Simulation summary

| formula | case | method | remark | O K-edge NEXAFS onset shift referenced to the same atom without the defect [eV] | O K-edge XAS centroid shift vs. the same atom in the defect-free structure [eV] |
|---|---|---|---|---|---|
| amorphous InGaZnO4 | O atom (of a hydroxyl; neighbours Zn at 2.03 Å (which has 4 O), Zn at 2.07 Å (5 O), In at 2.35 Å (6 O); H at 0.970 Å; 0.97 Å from the defect) at interstitial H (charge +1; as a hydroxyl; nearest metals In at 2.5 Å, Zn at 2.5 Å, Zn at 2.5 Å, Ga at 2.8 Å and Zn at 3.1 Å) | LAK with a full core hole on r2SCAN geometries | such values missed their lab check; a learned potential made the glass | 2.06 | 0.80 |